Simulation summary

When Al3PAs2 (I-4m2) is calculated with GGA-PBE, the hole conductivity effective mass (directional harmonic mean) is 0.268 m₀, the Hill shear modulus is 42.16 GPa, the isotropic Young's modulus in the Voigt–Reuss–Hill (VRH) scheme is 105.9 GPa, the single-crystal elastic constant C11 is 136.6 GPa and the single-crystal elastic constant C12 is 27.55 GPa.
When delafossite copper indium oxide (R-3m) (-1% strain applied along the [0001] axis) is calculated with r²SCAN, the lowest q = 0 optical phonon frequency ν_opt (minus sign if imaginary) is 120.4 1/cm.
We ran GGA-PBE on InGaO3 (R-3) and found that its hole conductivity effective mass (directional harmonic mean) is 1.715 m₀.
When AgIn (P-3m1) (+1% (0001) biaxial strain) is calculated with GGA-PBEsol (remark: doubtful: the k-mesh, or the interpolation on it, may be too coarse), the electronic density of states near the Fermi level (within about 0.2 eV) is 0.361 states/eV per atom and the ⟨vF⟩ is 9.471 10⁵ m/s.